DFT results

[DFT-LDA] CuInGa₃ (P2₁/m, no. 11), (010) facet, 5.8 Å thick film: calculated electronic band gap = 0.00 eV
[HSE06 hybrid DFT] ordered Sn₀.₄Ge₀.₆Te (Cm, no. 8), (010) facet, 4.3 Å thick film: ionization energy = 4.57 eV
[SevenNet-l3i5 (machine-learned potential)] Ge₂Te₃ (R-3m, no. 166), (11-20) facet, 4.1 Å thick film: surface energy γ = 0.17 J/m^2
[GGA-PBEsol] Ag₅Cu₆Al (Cm, no. 8), neutral point defect V_Cu (site 5 of 6), 36-site supercell, all Δμ = 0 relative to the elemental phases: energy of formation = 0.87 eV